compound & system & functional & remark & mean Al ECoN & avg. bond length (Al) [Å] & average q_Bader(Al) [e] & min. Al–H dist. [Å] & average change in the vectors between bonded atoms far from any dopant [Å] \\
\hline
a free-standing (010) film of 6 cation layers cut from polar orthorhombic (Pca21) ZrO2 & polar axis c, 2×1 cell, bare, doped with 1 Al for Zr and 1 interstitial H per 54 Å² cell, dopants in the outermost cation layer & r²SCAN+rVV10 & not checked against measurements & 4.9 & 1.844 & 2.50 & 2.49 & 0.01 \\